Computed values

crystal, system, method, remark, unit-cell parameter a [Å], c [Å]
wurtzite GaN with Li on 8.33% of the cation sites and Ta on 8.33% of the cation sites, "stress-free, one quasi-random Ga40Li4Ta4N48 cell", PBEsol, not checked against measurements, 3.223, 5.178